Calculated properties

Q: What does MACE-MPA-0 (machine-learned potential) give for the rubidium sodium lead arsenide RbNaPb2As2 [P3m1]?
A: The C44 is 10.57 GPa, the ν (Hill average) is 0.302, the speed of sound (longitudinal, polycrystalline) is 2.509 km s⁻¹, the transverse acoustic velocity v_T in polycrystalline form is 1.337 km s⁻¹ and the θ_D^el is 138.0 K.

Q: What does HSE06 hybrid DFT give for a thin (001)-oriented layer of barium gold germanide Ba3Au2Ge4 (about 9 Å thick (on the ordered crystal's own axes))?
A: The workfunction is 3.3 eV.

Q: What does SCAN+rVV10 give for a (10-10) slab of Mg-Sc-Ga compound MgScGa [P6_3/mmc] (12.3 Å film) (remark: doubtful)?
A: The density of states N(E) averaged over approximately E_F ± 0.2 eV is 0.798 states/eV per atom.

Task: estimate the GAM result for the (100) surface of LaAg2Al2 [P4/nmm] (11.0 Å film).
Answer: theoretical bandgap 0.0 eV